First-principles data

HSE06@PBE run on trigonal GeSb4Te7, under biaxial strain of +1% in the (0001) plane (remark: doubtful: the step to a band edge, which was taken from another method's bands, may not hold here) finished: calculated bandgap = 0.26 eV [experiment: GeSb4Te7 (amorphous): optical gap 0.5 eV (film, optical transmission)]
GGA-PBEsol run on Li2RbBiI6 in Fm-3m (remark: without LO-TO splitting) finished: ω_max(Γ) = 130 cm⁻¹
r²SCAN run on YIn2AlO6 in R3, rhombohedral, lattice parameters set to ScIn2AlO6 values (remark: doubtful) finished: orientationally averaged effective hole mass (harmonic average) = 3.377 m0
HSE06@PBE run on In2Al2PAs3 in Cm, monoclinic, under uniaxial strain of -2.4% in the [010] direction, other dimensions fixed finished: calculated bandgap = 1.60 eV
HSE run on ZrTi3O8 in P1, triclinic, under biaxial strain of +1% in the (001) plane finished: calculated bandgap = 3.85 eV
MACE-MPA-0 (machine-learned potential) run on rock salt LaAs, under uniaxial strain of +0.5% in the [110] direction (remark: without LO-TO splitting) finished: ω_max(Γ) = 121 cm⁻¹
HSE run on CuAu-type InGaAs2, +1.5% biaxial strain parallel to (001), zero out-of-plane strain finished: calculated Eg^dir = 0.215 eV [experiment: unstrained Ga0.5In0.5As (alloy, F-43m): band gap 0.81 eV]
EAM (force field) run on bcc Fe in Im-3m, cubic, under biaxial strain of +1.5% in the (001) plane finished: ΔE vs. the undeformed cell = 3.526 meV/atom, direction-averaged in-plane stress σip (positive for tension) = 3.239 GPa
LDA run on MnI2 in C2/m, monoclinic, under uniaxial strain of +1.2% in the [010] direction finished: orientationally averaged effective hole mass (harmonic average) = 0.657 m0, maximum local spin moment = 4.169 μB, ΔE vs. the undeformed cell = 0.696 meV/atom, tension-positive uniaxial stress = 0.597 GPa [experiment: unstrained MnI2 (trigonal, P-3m1): ordered moment 4.6 μB (for Mn, 1.3 K)]
HSE run on Zn4TeSe3 in P-43m, cubic finished: calculated bandgap = 2.17 eV
rev-vdW-DF2 run on GaB5N3P3 in P-6m2, hexagonal, pressure: 0.5 GPa finished: conduction-band effective mass = 0.34 m0
rev-vdW-DF2 run on Ta2N2PF in Pc, monoclinic finished: atomic volume = 13.4 Å3/atom